hexagonal titanium diboride, uniaxial [11-20] strain of -0.75% by r2SCAN meta-GGA -> electronic density of states near the Fermi level (within about 0.2 eV) 0.130 states/eV per atom, ΔE vs. the undeformed cell 0.989 meV/atom, σ (uniaxial, tension positive) -5.001 GPa